DFT results

Calculations on the 8-formula-unit BaTiO3 perovskite supercell with 1 Sr substituted for Ba and 1 Zr for Ti (one special quasirandom structure, stress-free, space group R3m) with r2SCAN+rVV10 (remark: not checked against measurements) yield an effective coordination number of Sr of 11.4, a largest displacement of Sr from its ideal site of 0.18 Å, a mean bond length of Ti of 1.944 Å, a shortest bond of Ti of 1.862 Å, an effective coordination number of Ti of 5.1 and a largest displacement of Ti from its ideal site of 0.20 Å.

Calculations on the 8-formula-unit SrTiO3 perovskite supercell with 2 Ca substituted for Sr and 2 Zr for Ti (P1, one SQS, σij = 0) with r2SCAN+rVV10 (remark: not checked against measurements) yield an effective coordination number of Sr of 9.7, a largest displacement of Sr from its ideal site of 0.21 Å, a mean bond length of Ti of 1.944 Å, a shortest bond of Ti of 1.826 Å, an effective coordination number of Ti of 5.5 and a largest displacement of Ti from its ideal site of 0.17 Å.